First-principles data

According to rev-vdW-DF2, the band of the bend of OH bonded to Si (mixed with the Si-O stretch of OH bonded to Si; motion of the slab's own bonds; one mode per cell) at the reacting site before the step O-H* + HfCp(NMe2)3 → O-Hf(NMe2)3* + CpH on α-cristobalite SiO2(101) surface with 4.9 single silanol groups per nm² (1.6 nm² cell) (remark: not checked against measurements) has a per-cell infrared absorption intensity for light polarized normal to the surface of 11 km/mol.